First-principles data

Mn5Nb4Li6H30 in I-4 was studied in r²SCAN, where its ρ_calc equals 4.02 g cm⁻³, its E_compound − E_competing phases equals 9 meV atom⁻¹, its cohesive energy Ec equals 2.92 eV per atom and its N(EF) equals 0.08 per eV per atom.
Ni2FeCr in C2/m was studied in r²SCAN, where its ρ_calc equals 8.13 g cm⁻³, its E_compound − E_competing phases equals 84 meV atom⁻¹, its cohesive energy Ec equals 4.37 eV per atom and its N(EF) equals 0.45 per eV per atom.
Within r²SCAN, NbF in Cmmm is found to have a ρ_calc of 6.27 g cm⁻³, an E_compound − E_competing phases of 500 meV atom⁻¹, a cohesive energy Ec of 5.27 eV per atom and a N(EF) of 0.20 per eV per atom.
NiFeTb2Si2 in Pmn21 was studied in r²SCAN, where its ρ_calc equals 7.74 g cm⁻³, its E_compound − E_competing phases equals 44 meV atom⁻¹ and its N(EF) equals 0.47 per eV per atom.